Calculated properties

An In atom (bonded to 5 O; 3.16 Å from the defect) at an O vacancy (charge +2; the missing O was bonded to 4 In; nearest metals In at 2.1 Å, In at 2.3 Å, In at 2.7 Å, In at 2.9 Å and In at 3.2 Å) in amorphous In-Ga-Zn-O (In:Ga:Zn = 10:1:1) was studied in r2SCAN (remark: such values missed their lab check, which had only other elements; a learned potential made the glass), where its ¹¹⁵In quadrupolar coupling constant C_Q equals 174 MHz and its electric field gradient asymmetry parameter equals 0.10.
Within HSE06 on r2SCAN geometries, an In atom (bonded to 6 O; 2.63 Å from the defect) at interstitial H (charge -1; as a hydroxyl; nearest metals Zn at 2.3 Å, Zn at 2.5 Å, In at 2.6 Å, In at 2.6 Å and Ga at 3.0 Å) in melt-quenched amorphous InGaZnO₄ (quench rate 3 K/ps) (remark: such values missed their lab check, which had only other elements; a learned potential made the glass; it may ionize in a larger cell; metals trap two of the electrons, and in HSE06 such forms are almost never as stable as charge +1) is found to have a ¹¹⁵In quadrupolar coupling constant C_Q of 216 MHz.
An In atom (bonded to 5 O; 3.92 Å from the defect) at an O vacancy holding two H (charge 0; as two H on metals; the missing O was bonded to 2 In and 2 Ga; nearest metals Ga at 2.1 Å, In at 2.1 Å, Ga at 2.2 Å, In at 2.5 Å and Ga at 3.3 Å) in amorphous In-Ga-O with In:Ga = 3:1 was studied in HSE06 on r2SCAN geometries (remark: such values missed their lab check, which had only other elements; a learned potential made the glass), where its ¹¹⁵In quadrupolar coupling constant C_Q equals -317 MHz.
An In atom (bonded to 6 O; 2.91 Å from the defect) at interstitial H (charge +1; as a hydroxyl; nearest metals Ga at 2.4 Å, Zn at 2.5 Å, Zn at 2.6 Å, Zn at 2.8 Å and Ga at 2.9 Å) in amorphous In-Ga-Zn oxide (In:Ga:Zn = 1:1:2) was studied in r2SCAN (remark: such values missed their lab check, which had only other elements; a learned potential made the glass), where its ¹¹⁵In quadrupolar coupling constant C_Q equals -213 MHz and its electric field gradient asymmetry parameter equals 0.55.
An In atom (bonded to 5 O; 3.87 Å from the defect) at an O vacancy (charge +2; the missing O was bonded to 4 In; nearest metals In at 2.2 Å, In at 2.5 Å, In at 2.9 Å, In at 3.0 Å and In at 3.6 Å) in In₂O₃ in the amorphous phase was studied in r2SCAN (remark: such values missed their lab check, which had only other elements; a learned potential made the glass), where its ¹¹⁵In quadrupolar coupling constant C_Q equals 261 MHz and its electric field gradient asymmetry parameter equals 0.63.
Within r2SCAN, an In atom (with a share of the trapped electrons; neighbours O at 2.05, 2.18, 2.19 and 2.30 Å; nearest metal In at 2.83 Å; 2.03 Å from the defect) at an O vacancy (charge 0; the missing O was bonded to 3 In; nearest metals In at 1.6 Å, In at 2.0 Å, In at 2.3 Å, In at 3.6 Å and In at 3.6 Å) in amorphous In-Zn-O with In:Zn = 2:1 (remark: such values missed their lab check, which had only other elements; a learned potential made the glass; it may ionize in a larger cell) is found to have a ¹¹⁵In quadrupolar coupling constant C_Q of -168 MHz and an electric field gradient asymmetry parameter of 0.81.
Within HSE06 on r2SCAN geometries, an In atom (bonded to 6 O; 3.34 Å from the defect) at interstitial H (charge +1; as a hydroxyl; nearest metals Zn at 2.5 Å, In at 2.6 Å, Ga at 2.6 Å, In at 3.3 Å and Ga at 3.4 Å) in amorphous In-Ga-Zn-O (In:Ga:Zn = 4:2:3) (remark: such values missed their lab check, which had only other elements; a learned potential made the glass; includes a lasting rearrangement of the glass) is found to have a ¹¹⁵In quadrupolar coupling constant C_Q of -217 MHz.
Within r2SCAN, an In atom (bonded to 5 O at 2.05 to 2.25 Å) in amorphous In-Zn-O with In:Zn = 1:1 (defect-free, quenched sample 2) (remark: such values missed their lab check, which had only other elements; a learned potential made the glass) is found to have a ¹¹⁵In quadrupolar coupling constant C_Q of 81 MHz and an electric field gradient asymmetry parameter of 0.50.
An In atom (with a share of the trapped electrons; neighbours O at 2.12, 2.15, 2.20 and 2.25 Å; nearest metal Ga at 2.64 Å; 2.21 Å from the defect) at an O vacancy (charge 0; the missing O was bonded to 3 In and 1 Ga; nearest metals Ga at 1.7 Å, In at 2.2 Å, In at 2.5 Å, In at 2.6 Å and Zn at 3.1 Å) in amorphous In-Ga-Zn-O (In:Ga:Zn = 1:3:2) was studied in r2SCAN (remark: such values missed their lab check, which had only other elements; a learned potential made the glass), where its ¹¹⁵In quadrupolar coupling constant C_Q equals 232 MHz and its electric field gradient asymmetry parameter equals 0.10.
An In atom (with a share of the trapped electrons; neighbours O at 2.12, 2.23, 2.25, 2.25 and 2.29 Å; nearest metal Zn at 3.07 Å; 2.61 Å from the defect) at interstitial H (charge -1; as a hydroxyl; nearest metals In at 2.5 Å, In at 2.6 Å, In at 2.6 Å, In at 2.7 Å and Zn at 3.4 Å) in amorphous In-Ga-Zn-O (In:Ga:Zn = 5:1:3) was studied in LAK on r2SCAN geometries (remark: such values missed their lab check, which had only other elements; a learned potential made the glass; it may ionize in a larger cell; metals trap two of the electrons, and in HSE06 such forms are almost never as stable as charge +1; includes a lasting rearrangement of the glass; the sign means little, as η is near 1), where its ¹¹⁵In quadrupolar coupling constant C_Q equals 125 MHz and its electric field gradient asymmetry parameter equals 0.88.
An In atom (bonded to 5 O at 2.04 to 2.33 Å) in amorphous In-Ga-Zn oxide (In:Ga:Zn = 3:1:2) (defect-free, quenched sample 3) was studied in HSE06 on r2SCAN geometries (remark: such values missed their lab check, which had only other elements; a learned potential made the glass), where its ¹¹⁵In quadrupolar coupling constant C_Q equals -312 MHz.
An In atom (bonded to 5 O; 3.87 Å from the defect) at an O vacancy (charge 0; the missing O was bonded to 1 Ga and 3 Zn; nearest metals Zn at 1.5 Å, Ga at 1.5 Å, Zn at 2.0 Å, Zn at 2.3 Å and Zn at 3.4 Å) in amorphous In-Ga-Zn-O (In:Ga:Zn = 1:3:6) was studied in HSE06 on r2SCAN geometries (remark: such values missed their lab check, which had only other elements; a learned potential made the glass), where its ¹¹⁵In quadrupolar coupling constant C_Q equals 183 MHz.
An In atom (bonded to 6 O at 2.10 to 2.35 Å) in amorphous In-Ga-Zn-O (In:Ga:Zn = 2:2:1) (defect-free, quenched sample 8) was studied in LAK on r2SCAN geometries (remark: such values missed their lab check, which had only other elements; a learned potential made the glass), where its ¹¹⁵In quadrupolar coupling constant C_Q equals -131 MHz.
An In atom (bonded to 6 O; 3.66 Å from the defect) at an O vacancy holding one H (charge +1; as H on metal; the missing O was bonded to 2 In and 2 Zn; nearest metals Zn at 1.9 Å, In at 2.1 Å, In at 2.3 Å, Zn at 2.9 Å and Zn at 3.5 Å) in amorphous In-Zn-O with In:Zn = 1:2 was studied in LAK on r2SCAN geometries (remark: such values missed their lab check, which had only other elements; a learned potential made the glass), where its ¹¹⁵In quadrupolar coupling constant C_Q equals 277 MHz.
An In atom (bonded to 5 O; to 6 O without the defect; 2.47 Å from the defect) at an O vacancy (charge +2; the missing O was bonded to 3 In and 1 Ga; nearest metals Ga at 2.1 Å, In at 2.5 Å, In at 2.5 Å, In at 2.7 Å and In at 3.3 Å) in amorphous In-Ga-Zn-O (In:Ga:Zn = 3:1:1) was studied in LAK on r2SCAN geometries (remark: such values missed their lab check, which had only other elements; a learned potential made the glass), where its ¹¹⁵In quadrupolar coupling constant C_Q equals -191 MHz.
An In atom (bonded to 6 O; 3.95 Å from the defect) at an O vacancy (charge 0; the missing O was bonded to 2 Ga and 1 Zn; nearest metals Zn at 1.5 Å, Ga at 1.6 Å, Ga at 2.3 Å, Ga at 2.5 Å and Ga at 3.4 Å) in amorphous In-Ga-Zn-O (In:Ga:Zn = 2:1:1) was studied in r2SCAN (remark: such values missed their lab check, which had only other elements; a learned potential made the glass), where its ¹¹⁵In quadrupolar coupling constant C_Q equals 301 MHz and its electric field gradient asymmetry parameter equals 0.47.
An In atom (bonded to 5 O at 2.05 to 2.28 Å) in amorphous In-Ga-Zn-O (In:Ga:Zn = 2:3:1) (defect-free, quenched sample 2) was studied in r2SCAN with semicore states (remark: such values missed their lab check, which had only other elements; a learned potential made the glass), where its ¹¹⁵In quadrupolar coupling constant C_Q equals -227 MHz.
An In atom (bonded to 5 O and 1 H; to 6 O without the defect; 1.95 Å from the defect) at an O vacancy holding two H (charge +2; as one H on metal and a hydroxyl; the missing O was bonded to 4 In and 1 Zn; nearest metals Zn at 2.0 Å, In at 2.3 Å, In at 2.6 Å, In at 2.7 Å and In at 2.8 Å) in amorphous In-Zn oxide (In:Zn = 5:1) was studied in LAK on r2SCAN geometries (remark: such values missed their lab check, which had only other elements; a learned potential made the glass), where its ¹¹⁵In quadrupolar coupling constant C_Q equals -104 MHz.
An In atom (bonded to 6 O; to 5 O without the defect; 3.36 Å from the defect) at interstitial H (charge -1; as H on metal; nearest metals Zn at 1.6 Å, In at 2.0 Å, Zn at 3.0 Å, Ga at 3.1 Å and Zn at 3.2 Å) in amorphous In-Ga-Zn-O (In:Ga:Zn = 5:1:6) was studied in r2SCAN (remark: such values missed their lab check, which had only other elements; a learned potential made the glass; usually not the lowest form at this charge), where its ¹¹⁵In quadrupolar coupling constant C_Q equals 143 MHz and its electric field gradient asymmetry parameter equals 0.64.
Within HSE06 on r2SCAN geometries, an In atom (bonded to 6 O at 2.11 to 2.27 Å) in amorphous In-Ga-Zn-O (In:Ga:Zn = 1:2:1) (defect-free, quenched sample 1) (remark: such values missed their lab check, which had only other elements; a learned potential made the glass; the sign means little, as η is near 1) is found to have a ¹¹⁵In quadrupolar coupling constant C_Q of 167 MHz.
Within r2SCAN with semicore states, an In atom (bonded to 5 O at 2.08 to 2.25 Å) in amorphous In-Zn oxide (In:Zn = 1:5) (defect-free, quenched sample 1) (remark: such values missed their lab check, which had only other elements; a learned potential made the glass) is found to have a ¹¹⁵In quadrupolar coupling constant C_Q of -184 MHz.
Within LAK on r2SCAN geometries, an In atom (bonded to 5 O; to 6 O without the defect; 3.00 Å from the defect) at interstitial H (charge -1; as a hydroxyl; nearest metals Ga at 2.4 Å, Zn at 2.6 Å, In at 2.7 Å, Ga at 2.8 Å and In at 2.9 Å) in amorphous In-Ga-Zn oxide (In:Ga:Zn = 3:2:1) (remark: such values missed their lab check, which had only other elements; a learned potential made the glass; it may ionize in a larger cell; metals trap two of the electrons, and in HSE06 such forms are almost never as stable as charge +1) is found to have a ¹¹⁵In quadrupolar coupling constant C_Q of -170 MHz.
An In atom (bonded to 6 O; 3.79 Å from the defect) at an O vacancy holding one H (charge -1; as H on metal; the missing O was bonded to 1 In and 3 Zn; nearest metals Zn at 1.6 Å, Zn at 1.8 Å, In at 2.0 Å, Zn at 2.1 Å and Zn at 3.5 Å) in amorphous In-Ga-Zn oxide (In:Ga:Zn = 1:1:4) was studied in r2SCAN (remark: such values missed their lab check, which had only other elements; a learned potential made the glass; it may ionize in a larger cell; metals trap two of the electrons, and in HSE06 such forms are almost never as stable as charge +1; the sign means little, as η is near 1), where its ¹¹⁵In quadrupolar coupling constant C_Q equals 119 MHz and its electric field gradient asymmetry parameter equals 0.97.